DFT results

CaF2 (calcium difluoride) (#225), interstitial Si atom (Si_i) / r2SCAN meta-GGA (remark: this charge state isn't settled) / nearest-neighbour Si–Ca distance, charge state -3 2.61 Å